[B3LYP-D4/C-PCM] first saddle point along the Ga–O bond-breaking path for GaF2(H2O)-OGa(OH)2(H2O) (Ga2O3 cluster model) + HF + H3O⁺ in water, 3 further explicit waters, etchant at 1 mol/L, its parts already together, a path on which the metal first binds the new group; at this point: Ga-F forms and H transfer: ∠(forming bond, bond to LG) = 77 °